## Ca6Pd2Ge in P-62m, (10-10) surface, 6.7 Å film
DFT-PBEsol results
E_surf: 0.64 J/m^2

## Al2 Co1 Hf1 Ir2 Ti2 in P-4m2, #115
DFT-PBEsol results
electronic density of states near the Fermi level (within about 0.4 eV): 0.739 states/eV per atom

## Ge1 La2 Pd6 Sn1 in C2/m, #12
DFT-PBEsol results
formation energy: -0.69 eV atom⁻¹

## CuAg2InP2O8 in C2/m
GAM results
remark: doubtful: it includes the strain energy of another functional's geometry
enthalpy of mixing ΔH_mix from the C2/m end members Ag3InP2O8 and Cu3InP2O8: -21.75 meV per atom